When the gas-phase reaction In(OMe) → In + OMe is calculated with a collision-limit estimate on r2SCAN-D4//PBE0-D3(BJ) (remark: not checked against measurements; spin-orbit coupling is treated only roughly), the maximum possible log10 k∞ at 200 °C, k∞ in s⁻¹ is -19.8, the maximum possible log10 k∞ at 300 °C, k∞ in s⁻¹ is -13.6 and the maximum possible log10 k∞ at 400 °C, k∞ in s⁻¹ is -9.2. When the gas-phase reaction GaH2(NMe2) → GaH2 + NMe2 is calculated with a collision-limit estimate on CCSD(T)//PBE0-D3(BJ) (remark: not checked against measurements), the maximum possible log10 k∞ at 200 °C, k∞ in s⁻¹ is -19.5, the maximum possible log10 k∞ at 300 °C, k∞ in s⁻¹ is -12.8 and the maximum possible log10 k∞ at 400 °C, k∞ in s⁻¹ is -8.1. When the gas-phase reaction Si(NMe2)3(OCH2CF3) → Si(NMe2)3 + OCH2CF3 is calculated with a collision-limit estimate on r2SCAN-D4//PBE0-D3(BJ) (remark: not checked against measurements), the maximum possible log10 k∞ at 200 °C, k∞ in s⁻¹ is -31.8, the maximum possible log10 k∞ at 300 °C, k∞ in s⁻¹ is -22.5 and the maximum possible log10 k∞ at 400 °C, k∞ in s⁻¹ is -16.0. When the gas-phase reaction LaCp2(hmds) → LaCp2 + hmds (hmds: bis(trimethylsilyl)amido) is calculated with a collision-limit estimate on ωB97M(2)//PBE0-D3(BJ) (remark: not checked against measurements), the maximum possible log10 k∞ at 200 °C, k∞ in s⁻¹ is -31.3, the maximum possible log10 k∞ at 300 °C, k∞ in s⁻¹ is -22.2 and the maximum possible log10 k∞ at 400 °C, k∞ in s⁻¹ is -15.7. When the gas-phase reaction Co(CO)3 → Co(CO)2 + CO is calculated with a collision-limit estimate on PBE0-D3(BJ) (remark: not checked against measurements), the maximum possible log10 k∞ at 200 °C, k∞ in s⁻¹ is 2.3, the maximum possible log10 k∞ at 300 °C, k∞ in s⁻¹ is 4.9 and the maximum possible log10 k∞ at 400 °C, k∞ in s⁻¹ is 6.7. We ran a collision-limit estimate on r2SCAN-D4//PBE0-D3(BJ) on the gas-phase reaction HfCl4(PMe3) → HfCl4 + PMe3 (remark: not checked against measurements) and found that its maximum possible log10 k∞ at 200 °C, k∞ in s⁻¹ is 7.4, its maximum possible log10 k∞ at 300 °C, k∞ in s⁻¹ is 9.3 and its maximum possible log10 k∞ at 400 °C, k∞ in s⁻¹ is 10.6. When the gas-phase reaction GeMe3(NH2) → GeMe3 + NH2 is calculated with a collision-limit estimate on r2SCAN-D4//PBE0-D3(BJ) (remark: not checked against measurements), the maximum possible log10 k∞ at 200 °C, k∞ in s⁻¹ is -20.4, the maximum possible log10 k∞ at 300 °C, k∞ in s⁻¹ is -13.7 and the maximum possible log10 k∞ at 400 °C, k∞ in s⁻¹ is -9.0. We ran a collision-limit estimate on PBE0-D3(BJ) on the gas-phase reaction GeMe3(OMe) → GeMe3 + OMe (remark: not checked against measurements) and found that its maximum possible log10 k∞ at 200 °C, k∞ in s⁻¹ is -22.1, its maximum possible log10 k∞ at 300 °C, k∞ in s⁻¹ is -15.0 and its maximum possible log10 k∞ at 400 °C, k∞ in s⁻¹ is -10.0.